{"formula": "Ti5Te (titanium telluride)", "sg": "C2/m, no. 12", "case": "constrained to the Zr5Te lattice", "xc": "r²SCAN", "mean density of states in a window of roughly ±0.2 eV centred on EF [states/eV per atom]": 1.351}
{"formula": "CdSnTe2", "sg": "R-3m", "case": "on the lattice of PbSnTe2", "xc": "PBEsol", "mean density of states in a window of roughly ±0.2 eV centred on EF [states/eV per atom]": 0.179}
{"formula": "TaReSi (tantalum rhenium silicide)", "sg": "P-62m, no. 189", "xc": "BLYP", "mean density of states in a window of roughly ±0.2 eV centred on EF [states/eV per atom]": 0.659}
{"formula": "Hf2NbN2 (hafnium niobium nitride)", "sg": "R3m, no. 160", "xc": "TPSS", "mean density of states in a window of roughly ±0.2 eV centred on EF [states/eV per atom]": 0.424}
{"formula": "intermetallic LaAuGa6", "sg": "P4/mmm, no. 123", "xc": "r2SCAN-L", "mean density of states in a window of roughly ±0.2 eV centred on EF [states/eV per atom]": 0.273}
{"formula": "intermetallic Ni5Pb", "sg": "R32, no. 155", "xc": "AM05", "mean density of states in a window of roughly ±0.2 eV centred on EF [states/eV per atom]": 1.380, "spin polarization P close to the Fermi level [%]": -23.83, "maximum local spin moment [μ_B]": 0.171}
{"formula": "Cu3Ni", "sg": "I4/mmm", "case": "on the lattice of Cu3Al", "xc": "PBEsol", "mean density of states in a window of roughly ±0.2 eV centred on EF [states/eV per atom]": 0.538, "Fermi velocity averaged over the Fermi surface [10⁵ m/s]": 4.828, "maximum local spin moment [μ_B]": 0.000, "directionally averaged bare plasma frequency [eV]": 5.811, "in-plane Drude plasma frequency [eV]": 5.709, "intraband plasma frequency ωp (E ∥ c) [eV]": 6.010}
{"formula": "intermetallic Zr4IrCu", "sg": "Cmmm, no. 65", "xc": "rMS-RPBEl", "mean density of states in a window of roughly ±0.2 eV centred on EF [states/eV per atom]": 0.537}
{"formula": "Rh3AsP", "sg": "I212121, no. 24", "case": "biaxial ε∥ = +1.6%, (100) plane", "xc": "rev-vdW-DF2", "mean density of states in a window of roughly ±0.2 eV centred on EF [states/eV per atom]": 0.520}
{"formula": "SrPdAuSi2 (strontium palladium gold silicide)", "sg": "I-4m2, no. 119", "case": "+2.4% strain along [110], no Poisson relaxation", "xc": "r²SCAN", "mean density of states in a window of roughly ±0.2 eV centred on EF [states/eV per atom]": 0.416, "strain energy per atom [meV per atom]": 4.435, "σ_uniaxial (tensile > 0) [GPa]": 3.028}
{"formula": "CdSnAsSb", "sg": "R3m", "case": "+4.5% uniaxial strain along [0001], other dimensions held", "xc": "rSCAN", "mean density of states in a window of roughly ±0.2 eV centred on EF [states/eV per atom]": 0.051, "strain energy per atom [meV per atom]": 12.60, "σ_uniaxial (tensile > 0) [GPa]": 2.675}
{"formula": "YRhC2", "sg": "Amm2", "xc": "LDA+SOC", "mean density of states in a window of roughly ±0.2 eV centred on EF [states/eV per atom]": 0.205}